First-principles data

In6Mg5Sr, thin film exposing the (010) face, approximately 7 Å in thickness, {110}-oriented in the parent tetragonal frame, gallium in place of the outermost indium; MGGAC; computed band-gap energy: 0.00 eV
MoV2Ge6 (C222, No. 21), neutral vanadium-on-germanium antisite (next to 5 Ge, 3 Mo and 2 V), simulation box of 36 atoms; HSE06; density of states within about 0.4 eV of the Fermi energy: 0.354 states/eV per atom
Fe2SiGe7As3P5 (P1, No. 1); HSE06; lowest photon energy hν with α ≥ 10 μm⁻¹: 2.473 eV; spectral reflectance at 589 nm: 40.52 %; index of refraction at 589 nm: 4.499; 589 nm extinction coefficient: 0.117; index of refraction at 193 nm: 2.019; 193 nm extinction coefficient: 3.342
Al2GaY (P4/mmm, No. 123), tin-for-aluminum substitution, 1 out of 16; HSE12s; density of states within about 0.4 eV of the Fermi energy: 0.311 states/eV per atom
Y2MgS3, thin film exposing the (100) face, t_film ≈ 8 Å, surface ∥ parent {110}_cubic, outermost Y → La; PBEsol; computed band-gap energy: 0.00 eV
(001)-oriented Rh2Ru surface (I4/mmm, No. 139), film thickness 5.7 Å; LDA (remark: doubtful: it includes the strain energy of another functional's geometry); surface energy: 2.79 J/m2
Ga2BaTe4 (Cccm, No. 66); vdW-DF3-opt2; formation energy per atom: -0.77 eV/atom
Al4Cr3 (I4/mmm, No. 139), neutral aluminum-site vacancy (next to 8 Al and 6 Cr), 35-atom supercell, Cr-rich conditions; PBEsol; formation enthalpy: 2.23 eV
fcc elemental iron (Fm-3m, No. 225), substitutional platinum impurity, 1 out of 27; r2SCAN; a: 3.668 Å; ⟨d⟩ from the doped site to its 12 NNs: 2.625 Å; relative change in volume per atom: 1.256 %
HfPtSe2Te2 (Cm), sheet, 1 layer; rVV10; formation energy per atom: -0.54 eV/atom
ZnGeSbAs (I212121, No. 24); HSE06; formation energy per atom: -0.13 eV/atom
TaVO5 (P4/n), Mo substituting for Ta, 1 in 4; PBEsol (remark: doubtful: the moment doesn't fit the electron count, so bands are partly filled on this k-mesh); computed largest spacing between adjacent energy levels near the Fermi level: 1.403 eV; computed electronic gap between occupied and empty levels: 0.000 eV